DFT results

[r2SCAN] Zr2Al in I4/mmm: ρλ figure of merit for basal-plane transport = 9.500 10⁻¹⁶ Ω m², ρλ figure of merit for c-axis transport = 19.15 10⁻¹⁶ Ω m²
[rVV10] Zr2PbGeS6Se2 in Cm, under an applied pressure of 4.5 GPa (remark: without LO-TO splitting): top zone-centre optical mode = 494 cm⁻¹